crystal	space group	system	method	remark	result
gold	Fm-3m	substitutional Pd (Pd_{Au})	r²SCAN + defect scattering theory	-	residual resistivity in the dilute limit 0.377 μΩ cm per at.%
Al6Re	Cmcm	Re on Al's site, the 8f Al site	PBEsol + defect scattering theory	not checked against measurements; only the initial slope, as a whole at.% may add far less	residual resistivity in the dilute limit (averaged over directions) 101 μΩ cm per at.%